DFT results

compound, space group, case, method, average strain perpendicular to the loading direction [%]
In₃AlGa₂N₆, "P31m, trigonal", +3% uniaxial strain along [0001], PBEsol, -0.709
Li₇TaO₆, "R3, rhombohedral", -0.5% uniaxial strain along [0001], LDA, 0.153
Pt₆PbSb, "P4/mmm, tetragonal", -1.5% uniaxial strain along [110], PBE, 0.609
SnSSe, P3m1, -1.2% uniaxial strain along [1-100], PBE+D3(BJ), 0.373
LiMn₄O₈, "R-3m, rhombohedral", +1% uniaxial strain along [0001], PBEsol, -0.040
In3GaP4, R3m, -1.5% uniaxial strain along [0001], PBEsol, 0.363
2H-WS2, P63/mmc, -2.25% uniaxial strain along [11-20], r2SCAN+D3(BJ), 0.403
Sr₂H₃I, "P-3m1, trigonal", -1% uniaxial strain along [1-100], PBE, 0.276
LaLuCO, R3m, -1.5% uniaxial strain along [0001], PBEsol, 0.440
Zn2SeTe, P3m1, -1.2% uniaxial strain along [0001], r²SCAN, 0.263
LaNdCuO₄, "I4mm, tetragonal", -2.4% uniaxial strain along [110], PBE, 0.646
Ti₄Al₂CN, "P-3m1, trigonal", -0.5% uniaxial strain along [1-100], PBEsol, 0.099